1. MgCa (Pm-3m): DFT (r2SCAN) mean atomic volume 31.4 Å³/atom
2. tetragonal BaLiPt (P4/nmm): DFT (PBEsol) VRH shear modulus G 18.39 GPa, Hill-averaged Young's modulus 47.90 GPa, second-order elastic constant C11 69.92 GPa, second-order elastic constant C12 33.22 GPa, second-order elastic constant C13 31.73 GPa, second-order elastic constant C33 43.21 GPa
3. tetragonal LaCoNb2O7Br (P4/mmm), +1.5% biaxial strain in the (001) plane, other dimensions held: DFT (r2SCAN) theoretical electronic band gap 0.00 eV
4. ZnGa2GeO6 (P-3m1): SevenNet-l3i5+D3(BJ) (machine-learned potential) VRH shear modulus G 41.65 GPa, Hill-averaged Young's modulus 108.1 GPa, second-order elastic constant C11 243.4 GPa, second-order elastic constant C12 119.7 GPa, second-order elastic constant C13 37.45 GPa, second-order elastic constant C33 83.18 GPa
5. hexagonal Ti7P3 (P6_3mc), on the lattice of Sc7P3: DFT (PBEsol) density of electronic states g(E) within roughly 0.4 eV on either side of the Fermi level 1.254 states/eV per atom
6. monoclinic ordered Mg0.5Zn0.5CuO2 (C2): PBEsol+DMFT max. long-lived d moment (PM state) 0.939 Bohr magnetons, maximum equal-time d-shell moment 0.974 Bohr magnetons
7. hexagonal zinc polonide (ZnPo) (P6_3mc): DFT-LDA bulk elastic modulus 46 GPa
8. cubic TiCoPtZn (F-43m): HSEsol (remark: not the ground state) theoretical electronic band gap 0.00 eV
9. Ta5Nb3Mn4In4 (I4mm), at 7.5 GPa: DFT (PBEsol) mean atomic volume 15.9 Å³/atom
10. rhombohedral Bi2RuAlO6 (R-3), +1.5% biaxial strain in the (0001) plane, other dimensions held: MACE-MPA-0 (machine-learned potential) energy relative to the unstrained structure 5.271 meV per atom, mean biaxial stress (tension positive) 4.476 GPa
11. monoclinic cesium tetrafluoroantimonate (CsSbF4) (C2): hybrid DFT (HSE06) theoretical electronic band gap 5.66 eV
12. orthorhombic CaZnO2 (Pmmn): vdW-DF2 theoretical minimum direct band gap 3.281 eV
13. NpP2 (P4/nmm): PET-OMat-S (machine-learned potential) lowest zone-centre optic mode frequency (negative when imaginary) 63.11 cm⁻¹
14. trigonal Co3NiGa2 (P-3m1): DFT (PBEsol) magnetization M 0.32 μ_B/atom
15. monoclinic Y2CoIr2Au (C2/m): hybrid DFT (HSE06) theoretical electronic band gap 0.00 eV
16. monoclinic dibarium pyrophosphate (Ba2P2O7) (C2/m): DFT (r2SCAN) formation energy from the elements -2.97 eV per atom